- HgBeSe2 (I-42d): HSE theoretical least direct gap 1.86 eV
- Fe₂O(PO₄) (C2/c, No. 15): PBEsol+DMFT at 600 K with no U on the anions (remark: with a gap that is probably too wide) photon energy at which an insulator's absorption reaches 5 per μm by DMFT 4.2 eV, absorption coefficient at 633 nm by DMFT 0.0 per μm, reflectance at 633 nm by DMFT 8 %, gap of the paramagnet in DMFT's optics 3.1 eV, solar absorptance of a 200 nm film by DMFT 0.8 %
- alpha-MoGe₂: r²SCAN density 8.50 g/cm³, energy above competing phases -75 meV/atom, cohesive energy 4.61 eV/atom, states at Fermi level 0.10 per eV per atom [measured: MoGe2 (β, MoSi2 type, I4/mmm): density 8.91 g/cm³ (X-ray)]
- magnesium zinc sulfide MgZnS₂ (P4̄m2, No. 115): G0W0@r²SCAN (with r²SCAN's spin-orbit coupling added) theoretical least direct gap by G0W0 with spin-orbit coupling 4.51 eV, theoretical excess of the least direct gap over the band gap by G0W0 with spin-orbit coupling 0.00 eV
- copper tantalum sulfide CuTaS₃ (Pnma, No. 62): HSE06+D3 formation energy -0.85 eV/atom
- Ag₂MnSiSe₄ (Pc, No. 7): HSE theoretical least direct gap 2.32 eV
- chalcopyrite MgGeAs₂: vdW-DF-cx formation energy -0.25 eV/atom
- 2H-ZnS, gap: G0W0, wavelength: 589, thickness: 500: r²SCAN with independent particles and G0W0's gap, at long wavelengths long-wave refractive index by independent particles 2.24, long-wave birefringence by independent particles 0.015 [measured: ZnS (phase not stated): refractive index 2.36 (Ag-activated scintillator); ZnS (wurtzite, P63mc): size of the birefringence 0.02]
- Cu3Au7 (P4/mmm): GGA-PBEsol magnetic moment 0.00 μB/atom
- fresnoite-type Rb₂V₃O₈: Meep, on r²SCAN+U with the gap of HSE06 wire grid's extinction ratio at 248 nm 3.0 dB, wire grid's transmittance at 248 nm 89 %
- niobium indium antimonide Nb₆InSb (Pm3̄, No. 200), (201) facet: r²SCAN surface energy 1.99 J/m2
- titanium cobalt silicide Ti₄Co₇Si₆ (Im3̄m, No. 229): r²SCAN shear modulus 131 GPa, Young's modulus 325 GPa
- LiSr2Fe2N3 (C2/c): r²SCAN shear modulus 44 GPa, Young's modulus 111 GPa
- scandium zirconium nitride ScZr₄N (C2/c, No. 15): r²SCAN shear modulus 54 GPa, Young's modulus 138 GPa
- Ti₂V(PO₄)₃ (Cmcm, No. 63): r²SCAN+U magnetic moment 0.00 μB/atom
- Sc-Zr-Bi compound ScZrBi (I4/mmm, No. 139): r²SCAN+rVV10 shear modulus 36 GPa, Young's modulus 95 GPa
- LiMgH3 (R3c): r²SCAN (remark: with a line 95% as strong at 562 cm⁻¹) strongest infrared line 826 cm⁻¹
- Y-Cu-Ga compound YCu₉Ga₂ (I4₁/amd, No. 141): r²SCAN formation energy -0.17 eV/atom
- Zr₄GeC₃ (P6₃/mmc, No. 194), (101̄2) facet: r²SCAN work function 3.39 eV
- lithium yttrium phosphide Li₄YP₂ (R3̄m, No. 166): r²SCAN+D4 density 2.74 g/cm³, energy above competing phases 35 meV/atom, states at Fermi level 0.22 per eV per atom
- aluminum bismuth arsenide Al₄Bi₃As (P4̄3m, No. 215): strained cells' levels (r²SCAN, without spin-orbit coupling) electrons' deformation potential 5.9 eV
- SrPd8Cu4 (I4/mmm): r²SCAN volume 15.2 Å³/atom
- holmium gallium selenide Ho₄GaSe₃ (Pm3̄m, No. 221): r²SCAN+rVV10 formation energy -1.78 eV/atom
- cesium copper scandium sulfide CsCuScS₃ (Cmcm, No. 63): r²SCAN+rVV10 formation energy -1.44 eV/atom